Compound & Symmetry & Case & experiment & Theory & Remark & Result \\
\hline
AlGaN3Sc & C2/c & - & - & PBE & - & minimum interatomic distance 2.051 Å \\
antimony sulfide (Sb2S3) & P-3m1 & 2D slab, 2-layer & - & r2SCAN+D4 & - & E_vac − E_CBM 5.01 eV \\
Co2ZnGe & Fm-3m & (110) surface, 6.0 Å film & - & PBE & - & E_vac − EF 4.80 eV \\
W3GeSi5 & C2 & (001) surface, 13.3 Å film & - & PBE & - & calculated energy gap 0.00 eV \\
copper zinc tin sulfide (Cu2ZnSnS4) & I-42m & aluminum atom occupying a tin lattice site, substituted fraction x = 1/4 & - & PET-OMAD-S (machine-learned potential) & - & substitutional energy -1.67 eV \\
CoOPtSe & R3m & (11-20) surface plane, 4.7 Å thick & - & PBE+U & - & E_vac − EF 4.89 eV \\
Ga5In3N8 & P3m1 & aluminum atom occupying a gallium lattice site (site 3 of 5), substituted fraction x = 1/15 & - & PBEsol & - & calculated maximum gap around the Fermi energy 0.225 eV; calculated energy gap between occupied and unoccupied states 0.225 eV \\
beta-tin(IV) nitride & - & (0001) surface plane, 5.2 Å thick & - & PBEsol & - & surface formation energy 1.71 J/m² \\
γ-lithium aluminum oxide & - & - & - & HSE06@PBE & - & calculated minimum vertical band gap 6.427 eV \\
BaCeF2O2 & R3m & (11-20) surface plane, 4.1 Å thick & - & PBE & - & average nearest-neighbor distance 2.260 Å; geometric slab thickness excluding atomic radii 2.756 Å; minimum interatomic distance 2.059 Å \\
manganese(II) sulfide (MnS) & I-4m2 & bismuth atom occupying a manganese lattice site, substituted fraction x = 1/16 & - & r2SCAN & - & net μ_spin per cell 4 μ_B; maximum local spin moment 4.129 μ_B \\
KSb & P2_1/c & (0 1 0) surface plane, 14.2 Å thick & - & PBE+D3 & - & E_vac − EF 3.13 eV \\
Ge9Sn & Cm & neutral germanium vacancy (site 7 of 9), 30-site supercell, μ_Sn at the Sn-rich limit & - & MACE-MPA-0 (machine-learned potential) & - & energy of formation 1.32 eV \\
Ga4SSe2Te & P3m1 & - & - & PBE+D3(BJ) & - & bulk modulus K 31 GPa \\
GeO4Si & Pmn2_1 & neutral silicon-on-germanium antisite defect, 48-atom cell, μi = μi(pure element) & - & MACE-MPA-0 (machine-learned potential) & - & energy of formation -3.03 eV \\
TiSiC2 & P63mc & - & - & optB88-vdW & - & calculated energy gap 1.22 eV \\
PdPtTe4 & P2_1/c & - & - & PBEsol & - & min. optical phonon freq. at Γ (imag. as negative) 50.76 1/cm \\
titanium mononitride (TiN) & - & (1 1 0) surface plane, 7.4 Å thick & TiN (Fm-3m): work function = 4.6 eV & PBEsol & - & E_vac − EF 3.13 eV \\
Cl8Li6V & Fm-3m & - & - & r2SCAN & - & maximum local spin moment 2.642 μ_B \\
AsBeK4P & R3m & neutral arsenic vacancy, 28-site supercell & - & PBE & doubtful: the moment doesn't fit the electron count, so bands are partly filled on this k-mesh & net μ_spin per cell 0.751 μ_B; maximum local spin moment 0.019 μ_B \\
Sr2ZrTiO6 & I4/m & (100) surface, 8.5 Å film & - & SevenNet-0 (machine-learned potential) & - & surface formation energy 0.95 J/m² \\
AlGa3In2N6 & C2/m & - & - & LDA & doubtful & electron band mass 0.25 m_e \\
CoFe & Cmme & (110) surface, 9.1 Å film & - & r2SCAN & doubtful: it includes the strain energy of another functional's geometry & surface formation energy 2.96 J/m² \\
delafossite CuO2Y & R-3m & cadmium atom occupying a copper lattice site, 14.3% Cd-doped & - & PBEsol & - & lattice parameter a 3.488 Å; cell length c 17.29 Å; average nearest-neighbor distance at the 2-coordinate dopant site 2.197 Å; change in cell volume per atom 0.821 % \\